Crystal	Symmetry	Case	Functional	Result	experimental value
Sr4ScNbSe8	C2/m, monoclinic	-	PBE	density 4.521 g/cm3; mean distance to the closest neighbouring atom 2.739 angstrom; lattice parameter along the a axis 16.51 angstrom; cell length b 5.113 angstrom; c-axis lattice parameter 10.24 angstrom; lattice parameter β (conventional cell) 107.8 deg	-
MgSiO3	Imm2, orthorhombic	started as Cm	HSE06@PBE	calculated energy band gap 6.54 eV	MgSiO3 (enstatite, Pbca): band gap 8.8 eV (300 K, normal-incidence specular reflectance)